{"formula": "monoclinic CNTaW", "sg": "Cm", "xc": "PBEsol", "minimum distance from W to its nearest neighbors [Å]": 2.175, "maximum first-shell W–neighbour separation r_max [Å]": 2.249}
{"formula": "tetragonal Cl₃K₂Na", "sg": "I4/mmm", "case": "-1% biaxial strain in the (001) plane", "xc": "r2SCAN", "CBM effective mass [m0]": 0.45}
{"formula": "orthorhombic Cd₂Mg₂S₃Se", "sg": "Cmmm", "case": "+1% biaxial strain in the (010) plane", "xc": "PBE", "average volume per atom [Å3/atom]": 20.5}
{"formula": "cubic Cd₂LiRu", "sg": "Fm3̄m", "xc": "PET-OMAD-S (machine-learned potential)", "VRH shear modulus G [GPa]": 34.96, "aggregate Young's modulus Y (VRH) [GPa]": 94.14, "elastic stiffness c11 [GPa]": 118.8, "elastic stiffness c12 [GPa]": 93.60, "elastic stiffness c44 [GPa]": 67.11, "Hill-averaged Poisson ratio": 0.346}